Computed values

- La2ZnPtO6 in P21/c, zinc vacancy defect: r2SCAN with HSE06 band edges (remark: further charges may be stable) emission width at 300 K (electron capture at charge -1) 0.51 eV
- 4H-SiC, silicon on the carbon site, site at 0 0 0.19, multiplicity 2, Wyckoff letter a: DD-RSH-CAM (remark: further charges may be stable) emission width at 300 K (electron capture at charge +1) 0.43 eV
- ZrO2 in P42/nmc, cobalt on the zirconium site: DD-RSH-CAM (remark: further charges may be stable) emission width at 300 K (electron capture at charge -1) 0.77 eV
- AgZn3InS5 in P1, silver vacancy defect, site at 0 0 0, multiplicity 1, Wyckoff letter a: r2SCAN with HSE06 band edges (remark: further charges may be stable) emission width at 300 K (electron capture at charge 0) 0.51 eV
- ordered Mg0.2Cd0.8S in I-4, lithium on the magnesium site: r2SCAN+rVV10 with HSE06 band edges emission width at 300 K (electron capture at charge 0) 0.43 eV
- AlPS4 in P-42c, interstitial sulfur: r2SCAN+rVV10 with HSE06 band edges emission width at 300 K (hole capture at charge -2) 0.44 eV
- Ca2LaNbO6 in R3, zirconium on the lanthanum site: r2SCAN with HSE06 band edges (remark: further charges may be stable) emission width at 300 K (hole capture at charge 0) 0.68 eV
- C4H6N8S2 in P21/c, carbon vacancy defect, crystallographic site 4e, x/a = 0.4, y/b = 0.07, z/c = 0.14: r2SCAN+rVV10 with HSE06 band edges emission width at 300 K (hole capture at charge -1) 0.67 eV